Calculated properties

formula; space group; method; result
triclinic C20H15BrN2OS; No. 2; r2SCAN+rVV10; "field gradient Vzz (O) -15.6 ×10²¹ V/m²; field gradient's asymmetry (O) 0.08; quadrupole coupling size (O) 9.65 MHz; highest NQR line (O) 2.89 MHz; field gradient Vzz (S) 19.2 ×10²¹ V/m²; field gradient's asymmetry (S) 0.96"
orthorhombic AlAg2GeTe4; No. 31; r2SCAN+rVV10; "field gradient Vzz (Ag) -2.93 ×10²¹ V/m²; field gradient's asymmetry (Ag) 0.60; field gradient Vzz (Al) -0.57 ×10²¹ V/m²; field gradient's asymmetry (Al) 0.16; quadrupole coupling size (Al) 2.04 MHz; highest NQR line (Al) 0.608 MHz"
tetragonal ZnPt4Sr2Sb3; No. 115; r²SCAN; "field gradient Vzz (Sr) -0.17 ×10²¹ V/m²; field gradient's asymmetry (Sr) 0.65; quadrupole coupling size (Sr) 1.24 MHz; highest NQR line (Sr) 0.200 MHz; field gradient Vzz (Zn) 3.13 ×10²¹ V/m²; field gradient's asymmetry (Zn) 0.00"
tetragonal ZnMoVTi; No. 99; r²SCAN; "field gradient Vzz (Ti) 0.76 ×10²¹ V/m²; field gradient's asymmetry (Ti) 0.00; quadrupole coupling size (Ti) 4.57 MHz; highest NQR line (Ti) 0.979 MHz; field gradient Vzz (V) 0.17 ×10²¹ V/m²; field gradient's asymmetry (V) 0.00"
tetragonal Hg2CaBaF8; No. 119; r²SCAN; "field gradient Vzz (Ba) -1.13 ×10²¹ V/m²; field gradient's asymmetry (Ba) 0.00; quadrupole coupling size (Ba) 6.46 MHz; highest NQR line (Ba) 3.23 MHz; field gradient Vzz (Ca) 0.82 ×10²¹ V/m²; field gradient's asymmetry (Ca) 0.00"
orthorhombic Fe5Si; No. 65; r²SCAN; "field gradient Vzz (Si) 1.22 ×10²¹ V/m²; field gradient's asymmetry (Si) 0.02"
HfS2I2; C2/m; r2SCAN+rVV10; "field gradient Vzz (Hf) -2.76 ×10²¹ V/m²; field gradient's asymmetry (Hf) 0.02; quadrupole coupling size (Hf) 225 MHz; highest NQR line (Hf) 48.2 MHz; field gradient Vzz (I) -27.0 ×10²¹ V/m²; field gradient's asymmetry (I) 0.77"
monoclinic MnN2Br2; No. 12; r2SCAN+rVV10; "field gradient Vzz (Mn) 0.25 ×10²¹ V/m²; field gradient's asymmetry (Mn) 0.22; quadrupole coupling size (Mn) 1.97 MHz; highest NQR line (Mn) 0.587 MHz; field gradient Vzz (N) -11.5 ×10²¹ V/m²; field gradient's asymmetry (N) 0.01"
GdTiSbO6; P312; r²SCAN; "field gradient Vzz (Gd) -4.30 ×10²¹ V/m²; field gradient's asymmetry (Gd) 0.00; quadrupole coupling size (Gd) 132 MHz; highest NQR line (Gd) 66.0 MHz; field gradient Vzz (Ti) 1.61 ×10²¹ V/m²; field gradient's asymmetry (Ti) 0.00"
orthorhombic Pd3NaH2; No. 65; r²SCAN; "field gradient Vzz (Na) 1.58 ×10²¹ V/m²; field gradient's asymmetry (Na) 0.08; quadrupole coupling size (Na) 3.98 MHz; highest NQR line (Na) 1.99 MHz; field gradient Vzz (H) 0.18 ×10²¹ V/m²; field gradient's asymmetry (H) 0.11"
triclinic Ga2Au8Mn; No. 2; r²SCAN; "field gradient Vzz (Mn) 5.14 ×10²¹ V/m²; field gradient's asymmetry (Mn) 0.22; quadrupole coupling size (Mn) 41.0 MHz; highest NQR line (Mn) 12.2 MHz; field gradient Vzz (Ga) -2.61 ×10²¹ V/m²; field gradient's asymmetry (Ga) 0.82"
monoclinic MnZn2Se3; No. 9; r²SCAN; "field gradient Vzz (Mn) 0.31 ×10²¹ V/m²; field gradient's asymmetry (Mn) 0.53; quadrupole coupling size (Mn) 2.45 MHz; highest NQR line (Mn) 0.698 MHz"
monoclinic MnH2C6O4S; No. 15; r2SCAN+rVV10; "field gradient Vzz (Mn) 3.49 ×10²¹ V/m²; field gradient's asymmetry (Mn) 0.43; quadrupole coupling size (Mn) 27.9 MHz; highest NQR line (Mn) 8.08 MHz; field gradient Vzz (H) 2.96 ×10²¹ V/m²; field gradient's asymmetry (H) 0.07"
monoclinic SnAlBrCl4; No. 12; r2SCAN+rVV10; "field gradient Vzz (Br) -21.6 ×10²¹ V/m²; field gradient's asymmetry (Br) 0.53; quadrupole coupling size (Br) 161 MHz; highest NQR line (Br) 84.4 MHz"
trigonal RuAgTeO6; No. 163; r²SCAN; "field gradient Vzz (Ag) 0.58 ×10²¹ V/m²; field gradient's asymmetry (Ag) 0.59; field gradient Vzz (Ru) 3.60 ×10²¹ V/m²; field gradient's asymmetry (Ru) 0.07; quadrupole coupling size (Ru) 40.1 MHz; highest NQR line (Ru) 12.0 MHz"
Fe4Ni15As; P4/mmm; r²SCAN; "field gradient Vzz (As) 4.08 ×10²¹ V/m²; field gradient's asymmetry (As) 0.00; quadrupole coupling size (As) 30.7 MHz; highest NQR line (As) 15.4 MHz"
tetragonal PtFe2MnN; No. 123; r²SCAN; "field gradient Vzz (Mn) -2.94 ×10²¹ V/m²; field gradient's asymmetry (Mn) 0.00; quadrupole coupling size (Mn) 23.5 MHz; highest NQR line (Mn) 7.04 MHz; field gradient Vzz (Fe) -5.18 ×10²¹ V/m²; field gradient's asymmetry (Fe) 0.54"
tetragonal In2Pt2Sr; No. 139; r²SCAN; "field gradient Vzz (Sr) 6.91 ×10²¹ V/m²; field gradient's asymmetry (Sr) 0.00; quadrupole coupling size (Sr) 51.0 MHz; highest NQR line (Sr) 8.49 MHz"
monoclinic C8H5NO; No. 14; r2SCAN+rVV10; "field gradient Vzz (O) -17.8 ×10²¹ V/m²; field gradient's asymmetry (O) 0.36; quadrupole coupling size (O) 11.0 MHz; highest NQR line (O) 3.23 MHz; field gradient Vzz (N) -7.74 ×10²¹ V/m²; field gradient's asymmetry (N) 0.05"
rhombohedral CaAgTiP3O12; No. 161; r²SCAN; "field gradient Vzz (Ti) -0.68 ×10²¹ V/m²; field gradient's asymmetry (Ti) 0.00; quadrupole coupling size (Ti) 4.09 MHz; highest NQR line (Ti) 0.876 MHz; field gradient Vzz (P) 1.70 ×10²¹ V/m²; field gradient's asymmetry (P) 0.52"
monoclinic TiLaRbSe4; No. 11; r2SCAN+rVV10; "field gradient Vzz (Rb) 1.70 ×10²¹ V/m²; field gradient's asymmetry (Rb) 0.51; quadrupole coupling size (Rb) 5.50 MHz; highest NQR line (Rb) 2.87 MHz; field gradient Vzz (La) 9.01 ×10²¹ V/m²; field gradient's asymmetry (La) 0.57"
Ba3Ge2Sb2; Immm; r2SCAN+rVV10; "field gradient Vzz (Ge) -15.7 ×10²¹ V/m²; field gradient's asymmetry (Ge) 0.71; quadrupole coupling size (Ge) 74.2 MHz; highest NQR line (Ge) 11.8 MHz; field gradient Vzz (Sb) 22.1 ×10²¹ V/m²; field gradient's asymmetry (Sb) 0.62"
orthorhombic Ga3CoTi4; No. 25; r²SCAN; "field gradient Vzz (Co) 2.22 ×10²¹ V/m²; field gradient's asymmetry (Co) 0.86; quadrupole coupling size (Co) 22.6 MHz; highest NQR line (Co) 4.45 MHz"
monoclinic AlMg6Ba2; No. 12; r²SCAN; "field gradient Vzz (Ba) 3.56 ×10²¹ V/m²; field gradient's asymmetry (Ba) 0.97; quadrupole coupling size (Ba) 20.3 MHz; highest NQR line (Ba) 11.6 MHz; field gradient Vzz (Al) -1.74 ×10²¹ V/m²; field gradient's asymmetry (Al) 0.49"
tetragonal ZnPt3Fe2; No. 123; r²SCAN; "field gradient Vzz (Fe) 2.66 ×10²¹ V/m²; field gradient's asymmetry (Fe) 0.00; field gradient Vzz (Zn) -2.07 ×10²¹ V/m²; field gradient's asymmetry (Zn) 0.00; quadrupole coupling size (Zn) 6.12 MHz; highest NQR line (Zn) 1.84 MHz"
BiCuS2; Pnma; r2SCAN+rVV10; "field gradient Vzz (Bi) -36.3 ×10²¹ V/m²; field gradient's asymmetry (Bi) 0.27; quadrupole coupling size (Bi) 371 MHz; highest NQR line (Bi) 61.4 MHz; field gradient Vzz (Cu) -0.23 ×10²¹ V/m²; field gradient's asymmetry (Cu) 0.33"
tetragonal CsTlSe2H2; No. 87; r2SCAN+rVV10; "field gradient Vzz (H) 1.56 ×10²¹ V/m²; field gradient's asymmetry (H) 0.01; quadrupole coupling size (H) 0.108 MHz; highest NQR line (H) 0.081 MHz; field gradient Vzz (Se) 37.2 ×10²¹ V/m²; field gradient's asymmetry (Se) 0.03"
monoclinic Ni5VTi6; No. 10; r²SCAN; "field gradient Vzz (V) -2.00 ×10²¹ V/m²; field gradient's asymmetry (V) 0.55; quadrupole coupling size (V) 2.51 MHz; highest NQR line (V) 0.521 MHz"
tetragonal RuMg3Er2; No. 123; r²SCAN; "field gradient Vzz (Ru) 6.56 ×10²¹ V/m²; field gradient's asymmetry (Ru) 0.00; quadrupole coupling size (Ru) 73.0 MHz; highest NQR line (Ru) 21.9 MHz"
orthorhombic AgLa4N; No. 59; r²SCAN; "field gradient Vzz (Ag) 9.13 ×10²¹ V/m²; field gradient's asymmetry (Ag) 0.91; field gradient Vzz (N) 1.91 ×10²¹ V/m²; field gradient's asymmetry (N) 0.31; quadrupole coupling size (N) 0.944 MHz; highest NQR line (N) 0.782 MHz"
monoclinic LaCl2F; No. 15; r²SCAN; "field gradient Vzz (La) -10.8 ×10²¹ V/m²; field gradient's asymmetry (La) 0.65; quadrupole coupling size (La) 54.0 MHz; highest NQR line (La) 11.0 MHz; field gradient Vzz (Cl) -5.38 ×10²¹ V/m²; field gradient's asymmetry (Cl) 0.56"
trigonal V2CoBaO8; No. 147; r2SCAN+U; "field gradient Vzz (Ba) -4.32 ×10²¹ V/m²; field gradient's asymmetry (Ba) 0.00; quadrupole coupling size (Ba) 24.7 MHz; highest NQR line (Ba) 12.3 MHz; field gradient Vzz (Co) 14.2 ×10²¹ V/m²; field gradient's asymmetry (Co) 0.00"